Crystal  Symmetry  Functional  Result
Ca2Y3Se4I2  P-3m1  r2SCAN+rVV10, for the best-conducting or the mean polarisation  lowest plasmon energy (best-conducting or mean polarization) 1.99 eV
ordered Hf0.5Ti0.5SnO3  #148  r2SCAN  net magnetic moment μ 0.00 μB per atom